First-principles data

The reaction CCTBA → CO* + C11H10Co2O5* (dissociative adsorption) on pristine Ir(111) surface (1.02 nm² cell) was studied in r²SCAN+rVV10 (remark: the saddle may be that of another motion), where its d(Co–C) at the TS (bond cleaved) equals 1.80 Å and its ν_i(TS), lower bound equals 89 cm-1.